First-principles data

TiTaC₂ [No. 12], uniaxial [001] strain of +2.25%; r2SCAN; volume 10.8 Å³/atom
YLuO₃ [No. 156], (0001) plane strained biaxially by +3.6%; PBEsol; volume 13.2 Å³/atom
ScTiTaO₆ [No. 102]; PBE; volume 11.6 Å³/atom
Rb2HfF6 [P-3m1]; GW (G₀W₀@PBE); computed smallest direct gap 10.46 eV
KIn₂CP [No. 99], (110) plane strained biaxially by -2.25%; MACE-MPA-0 (machine-learned potential); energy relative to the unstrained cell 4.622 meV/atom; mean in-plane stress, positive in tension -1.147 GPa
SnBiSbTe₄, 2D form, under an in-plane biaxial strain of +3%; PBEsol; lowest optical phonon at the zone centre (negative if imaginary) 29.55 cm⁻¹
Mo₃S₄Se₂, 2D form, under an in-plane biaxial strain of -0.5%; r2SCAN (remark: doubtful); ionization energy 6.21 eV
Sc3Al2N5 [Immm], +0.5% biaxial strain in the (001) plane; PBEsol; mean electron mass 0.31 m_e
WHfO4 [Cmmm], +2.4% biaxial strain in the (001) plane; PBE; volume 12.5 Å³/atom
AlB₃N₂P₂ [No. 38]; PET-MAD-S 1.6 (machine-learned potential); volume 10.1 Å³/atom
BaSrTi₂O₆ [No. 8], uniaxial [010] strain of -1.5%; rVV10; computed band gap 2.01 eV; vs measured: Ba0.5Sr0.5TiO3 (alloy, Pm-3m): optical gap = 3.96 eV (film)
HfSi₃O₈ [No. 65]; PBE; energy of formation -2.70 eV/atom
ordered CdS₀.₅Se₀.₅ [No. 156], at a pressure of 0.5 GPa; r2SCAN; computed band gap 1.22 eV
ZrMoCS [P-6m2], +0.5% biaxial strain in the (0001) plane; PBEsol; density of states within about 0.4 eV of the Fermi level 0.523 states/eV per atom; energy relative to the unstrained cell 0.568 meV/atom; mean in-plane stress, positive in tension 1.596 GPa
MoSnTe₄ [No. 156]; LDA+SOC; density of states within about 0.2 eV of the Fermi level 0.795 states/eV per atom
ordered Ta₀.₅Nb₀.₅O₂ [No. 47], uniaxial [010] strain of -1.2%; PBEsol; volume 11.6 Å³/atom
MgGeO₃ [No. 12]; PBE; energy of formation -2.11 eV/atom; vs measured: MgGeO3 (phase not stated): formation enthalpy = -1208.3 kJ/mol (298 K)
Sc₂GeHfO₆ [No. 148], at a pressure of 3 GPa; PBE; hole mass (harmonic mean over directions) 1.252 m_e
Ga₄TeSe₂S [No. 156]; PET-OMat-S+D3(BJ) (machine-learned potential); energy of formation -0.50 eV/atom
WSe₃ [No. 130]; GFN1-xTB (tight binding) (remark: doubtful: it relaxed to a cell whose proportions differ from the given one's by over 8%); hole mass (harmonic mean over directions) 1.568 m_e; energy relative to the P-421m structure -242.1 meV/atom
InS [No. 186]; PBE+D3(BJ); hole mass (harmonic mean over directions) 0.250 m_e
Co₅CdO₈ [No. 216]; PBE+U; lattice constant a 8.299 Å
anatase-type SnO₂ [No. 141]; PBEsol; computed smallest direct gap 1.989 eV; vs measured: SnO2 (P42/mnm): band gap = 3.5 eV (approximate)
ScGaO₃ [No. 8], (010) plane strained biaxially by -2.4%; r²SCAN+D3(BJ); volume 10.7 Å³/atom
MgO [Fm-3m], +4.5% biaxial strain in the (111) plane; PBE; energy relative to the unstrained cell 40.97 meV/atom; mean in-plane stress, positive in tension 14.01 GPa
LiGaS₂ [No. 4], uniaxial [100] strain of +1.2%; PBEsol; longest distance from Ga to its first shell of neighbours 2.395 Å; mean transverse strain -0.378 %
BaCaYAsO₆ [No. 216]; PBE; density 5.343 g/cm³; mean distance to the nearest neighbour 2.108 Å; lattice constant a 8.161 Å; mean distance from the As site to its 6 nearest neighbours 1.870 Å
TiCu [Pmma]; LAK; net moment 0.45 μB/atom
layered perovskite K₂MnF₄, (001) plane strained biaxially by -1%; SevenNet-l3i5+D3(BJ) (machine-learned potential); volume 16.6 Å³/atom
TiMoN₂O₂ [No. 12]; PBE; hole mass (harmonic mean over directions) 1.903 m_e
YAlSi₂O₇ [No. 5]; PBEsol; bulk modulus 158 GPa
Ru₅Pt [No. 187], under biaxial strain of +1.5% in the (0001) plane, other dimensions fixed; PET-OMAD-S (machine-learned potential); energy relative to the unstrained cell 12.72 meV/atom; mean in-plane stress, positive in tension 9.697 GPa